Calculated properties

crystal	functional	remark	result
tetragonal AlGaAs2(100) [zincblende (110)]/cubic Si(110) interface, fit 2	r2SCAN+rVV10	-	interfacial separation energy per unit area 2.59 J m-2; smallest atom-to-atom distance between the two slabs 2.38 Å; interface dipole energy -0.45 eV
hexagonal Ti3Al(10-10)/rhombohedral RbNdSe2(0001) interface	r2SCAN+rVV10	this method failed a lab check: work of separation	work of separation (WoS) 0.24 J m-2